Simulation summary

When tetragonal (P42/nmc) Hf0.5Zr0.5O2 with La on 12.5% of the cation sites and compensating vacancies on 3.12% of the O sites (clamped to the polar phase's (001) plane at 0% biaxial strain, in its own lowest orientation, one quasi-random Hf14Zr14La4O62 cell) is calculated with r2SCAN+rVV10 (remark: the tetragonal cell is distorted, and is tetragonal only on average), the mean Bader charge on La atoms is 2.14 e, the mean Bader charge on Hf atoms is 2.73 e, the mean Bader charge on Zr atoms is 2.69 e and the mean Bader charge on O atoms is -1.36 e.

When La-doped monoclinic ZrO2 (P21/c) with La on 6.25% of cation sites and charge-compensating vacancies on 1.56% of O sites (film constrained in plane to the (001) net of the polar phase, biaxially strained by -2%, own lowest-energy orientation, alloy modeled by one Zr30La2O63 SQS) is calculated with r2SCAN+rVV10, the mean Bader charge on La atoms is 2.13 e, the mean Bader charge on Zr atoms is 2.67 e and the mean Bader charge on O atoms is -1.34 e.

We ran r2SCAN+rVV10 on polar orthorhombic (Pca21) ZrO2 with La on 12.5% of the cation sites and Ta on 12.5% of the cation sites (stress-free, one quasi-random Zr24La4Ta4O64 cell) (remark: the polar phase is strongly distorted) and found that its mean Bader charge on La atoms is 2.16 e, its mean Bader charge on Zr atoms is 2.69 e, its mean Bader charge on Ta atoms is 3.01 e and its mean Bader charge on O atoms is -1.33 e.

We ran r2SCAN+rVV10 on polar orthorhombic (Pca21) HfO2 with La on 6.25% of the cation sites and compensating vacancies on 1.56% of the O sites ((001) film at -3% biaxial strain, one quasi-random Hf30La2O63 cell) and found that its mean Bader charge on La atoms is 2.13 e, its mean Bader charge on Hf atoms is 2.71 e and its mean Bader charge on O atoms is -1.36 e.